Q: What does DFT-r2SCAN give for Sc4Ag3Zn in P4/mmm?
A: The L* is 68, the color coordinate a* is 7, the b* value is -2 and the CIELAB chroma C* is 8.

Task: estimate the DFT-r2SCAN result for Au8InGa2 in C2/m.
Answer: L* 88, color coordinate a* 0.00, b* value 2 and CIELAB chroma C* 2

Q: What does DFT-r2SCAN give for V₂WRu₃ in P4/mmm, #123?
A: The L* is 83, the color coordinate a* is 0.00, the b* value is 1 and the CIELAB chroma C* is 1.

Q: What does DFT-r2SCAN give for Nb₂BS MAX phase?
A: The L* is 71, the color coordinate a* is 3, the b* value is 0.00 and the CIELAB chroma C* is 3.

Task: estimate the DFT-r2SCAN result for SrCu₂Zn₉ in I4₁/amd, #141.
Answer: L* 86, color coordinate a* -2, b* value -1 and CIELAB chroma C* 2

Task: estimate the DFT-r2SCAN result for Mg₃Hf₂Ni₂ in Cmmm, #65.
Answer: L* 82, color coordinate a* 2, b* value 4 and CIELAB chroma C* 5

Task: estimate the DFT-r2SCAN result for ScMg₃In₄ in I4/mmm, #139.
Answer: L* 88, color coordinate a* 0.00, b* value 1 and CIELAB chroma C* 1

Task: estimate the DFT-r2SCAN result for Ti₃Pd₄Sn₂ in P3̄m1, #164.
Answer: L* 75, color coordinate a* -1, b* value 1 and CIELAB chroma C* 2